Simulation summary

| crystal | functional | remark | ΔE_seg (reference: most stable solute site in bulk Mo, negative = segregation favored) [eV] |
|---|---|---|---|
| diffusion of zirconium along the Σ5 (310)[001] symmetrical tilt grain boundary in body-centered cubic molybdenum | DFT-PBEsol | the same calculation in r2SCAN missed its lab check | -0.45 |